Computed values

compound; space group; system; functional; remark; result
BaAg2Al; R-3m; -; PBEsol; without LO-TO splitting; highest-frequency Γ mode without LO–TO splitting 260 cm-1
NiSnSb; R-3m; -; PBEsol; -; heat of formation -0.16 eV atom⁻¹
VSn2; P6422; (0001) surface, 9.7 Å film; PBEsol; doubtful; "average nearest-neighbor distance 2.790 angstrom; vertical distance between the film's topmost and bottommost nuclei 7.644 angstrom; minimum interatomic distance 2.713 angstrom"
TaV5C6; C2/m; (010) surface, 4.4 Å slab; r2SCAN; -; surface energy γ 3.36 J/m^2